DFT results

Crystal, Symmetry, Case, Method, Remark, Result
NaPuCO5, P63/mmc, -, PBEsol+SOC, -, largest single-site spin moment (m_max) 2.973 μ_B; maximum on-site orbital magnetic moment (absolute value) 2.136 μ_B
orthorhombic IrRuNb2O8, Imm2, biaxially strained by +0.5% in the (001) plane, DFT (r2SCAN), -, largest single-site spin moment (m_max) 0.726 μ_B; E(ε) − E(0) 0.564 meV atom⁻¹; mean biaxial stress (tension positive) 1.868 GPa
orthorhombic MnHg2PN4, Fmm2, -, DFT (LDA), -, largest single-site spin moment (m_max) 3.320 μ_B
eriochalcite (H4CuO2Cl2), -, -, PBEsol0, -, largest single-site spin moment (m_max) 0.722 μ_B
monoclinic PtVTiS6, Cm, -, rev-vdW-DF2, -, largest single-site spin moment (m_max) 0.912 μ_B
orthorhombic VS3, Cmcm, with the lattice vectors of NbS3, DFT (r2SCAN), -, largest single-site spin moment (m_max) 1.177 μ_B
monoclinic C8H5NiS5, P21, -, HSE06+D3(BJ), -, largest single-site spin moment (m_max) 0.504 μ_B
monoclinic V5MnB8, C2, biaxially strained by -1.5% in the (100) plane, DFT (r2SCAN), doubtful, largest single-site spin moment (m_max) 2.145 μ_B
tetragonal VMg4O5, I4/m, moments aligned ↑↑↓, r2SCAN-L, -, largest single-site spin moment (m_max) 2.570 μ_B; ΔE vs. the state converged from a ferromagnetic initial guess -40.47 meV per V atom
cubic Pu4SeS3, Pm-3m, -, HSEsol, -, largest single-site spin moment (m_max) 5.055 μ_B
K2H4CoS2O10, P-1, -, DFT (r2SCAN), -, largest single-site spin moment (m_max) 2.719 μ_B; 50th-percentile optical transition energy 13.27 eV
ReTe2Cl12, P-1, -2.4% uniaxial strain along [001], B1WC, -, largest single-site spin moment (m_max) 2.403 μ_B
cubic CmO2, Fm-3m, biaxially strained by -0.5% in the (111) plane, DFT (r2SCAN), -, largest single-site spin moment (m_max) 5.955 μ_B; E(ε) − E(0) 0.453 meV atom⁻¹; mean biaxial stress (tension positive) -0.965 GPa
orthorhombic VLuAsO, Pmma, -, SCAN+rVV10, -, largest single-site spin moment (m_max) 2.378 μ_B
monoclinic MnSbS2Br, C2/m, biaxially strained by -3% in the (001) plane, HSEsol, -, largest single-site spin moment (m_max) 4.529 μ_B
cubic CuSbF6, Fm-3m, -, hybrid DFT (HSE06), -, largest single-site spin moment (m_max) 0.001 μ_B